Simulation summary

At the PBE level, Fe₂NiNO(1 1 0) [I4mm] (thickness t = 4.0 Å) shows a work function of 4.40 eV.
At the vdW-DF-cx level, a Br-on-Se substitution (next to 3 Pt) in SnPt₂Se₆ [C2/m] (substitution level 1/18) (remark: doubtful) shows a density of states within about 0.4 eV of the Fermi level of 0.187 states/eV per atom.
According to PBE, a Ta-on-Sn substitution in TiSnO₄ [I4̄m2] (substitution level 1/5) has a substitution energy of -3.78 eV.
At the HSE03 level, chalcopyrite copper gallium telluride(1 1 0) (thickness t = 6.4 Å) shows an electron affinity of 4.50 eV.
At the SevenNet-l3i5 (machine-learned potential) level, Sr₄Al₃GaGe₄ [P6̄m2] shows a bulk modulus of 43 GPa.
According to optB88-vdW, a P-on-Te substitution in TeSe₅ [C2] (1 in every 6, with +1.5% equibiaxial strain parallel to (010) in the ordered crystal's frame) (remark: doubtful: it includes the strain energy of another functional's geometry) has a substitution energy of 0.56 eV.
According to PBE, a neutral vacancy on the Te sublattice in Ce₂S₂Te [P3̄m1] (30-atom supercell) has a mean outward shift of the defect site's first shell of neighbours of 0.231 Å and a largest shift of a host atom of 0.250 Å.
At the PET-MAD-S 1.6 (machine-learned potential) level, rock-salt sodium hydride shows a bulk modulus of 20 GPa. In the lab, NaH (Fm-3m) shows a bulk modulus of 19 GPa (NaCl).